Computed values

According to r2SCAN, Ca₃RhGa₃Ge₂ (space group P-62m) has a density of states within about 0.4 eV of the Fermi level of 0.435 states/eV per atom.
According to HSE06, a substitutional Sb impurity at the Se site (Sb_Se) in CrSeI (space group P2₁/m) (1/8 substitution) (remark: doubtful) has a calculated widest gap near the Fermi level of 0.527 eV, a calculated gap between filled and empty levels of 0.488 eV, a net spin moment of the cell of 23 μB and a largest spin moment on one atom of 3.308 μB.
At the r2SCAN level, Fe₄PdNi₇ (space group P-1) shows a density of states within about 0.4 eV of the Fermi level of 0.779 states/eV per atom, a spin polarisation near the Fermi level of -64.81 % and a largest spin moment on one atom of 3.101 μB.
At the r2SCAN level, a substitutional Sb impurity at the Ge site (Sb_Ge) (site 2 of 2) in ordered Hf₀.₅Zr₀.₅GeO₄ (space group Pm) (1/8 substitution) shows a calculated widest gap near the Fermi level of 2.322 eV and a calculated gap between filled and empty levels of 0.000 eV.
According to BEEF-vdW, the (101) surface of Y2ScTe2 (space group P4/mbm) (12.4 Å film) has a work function of 3.54 eV.
According to r2SCAN, Ta₄In(100) (space group C2/m) (6.8 Å thin film) (remark: doubtful: the cells may differ in a second way, such as a distortion that only some of them made, so their differences needn't come from the stated change) has a surface energy of 3.61 J/m².
According to PBEsol, KAs₂(110) (space group C2/m) (13.7 Å thin film) has an electron affinity of 3.40 eV.
At the HSE06 level, a substitutional Be impurity at the Cd site (Be_Cd) in wurtzite cadmium(II) selenide (space group P6₃mc) (5.56% Be doping) shows a lattice constant a of 4.305 Å, a lattice constant c of 7.030 Å, a mean distance from the doped site to its 4 nearest neighbours of 2.304 Å and a change in volume per atom of -2.838 %.
At the r2SCAN level, a substitutional Si impurity at the Sn site (Si_Sn) (site 2 of 2) in AgSn₄Sb₅ (space group I4/mmm) (1/20 substitution) (remark: doubtful: the cells may differ in a second way, such as a distortion that only some of them made, so their differences needn't come from the stated change) shows a density of states within about 0.4 eV of the Fermi level of 0.453 states/eV per atom.
According to r2SCAN, a substitutional Ag impurity at the Pd site (Ag_Pd) in PtPdNi₃ (space group C2/m) (1/6 substitution) has a density of states within about 0.4 eV of the Fermi level of 0.969 states/eV per atom, a spin polarisation near the Fermi level of -65.03 %, a net spin moment of the cell of 17.94 μB and a largest spin moment on one atom of 0.958 μB.
According to r²SCAN+D3(BJ)-ATM, a neutral O vacancy (next to 5 Mg and 1 V) in Mg6VZnO8 (space group P4/mmm) (32-atom cell, from the pure elements) has a formation energy of 6.99 eV.
At the r2SCAN level, a neutral missing Hg atom (v_Hg) in mercury chromite (space group I4₁/amd) (28-atom cell, μi = μi(pure element)) shows a formation energy of 1.75 eV.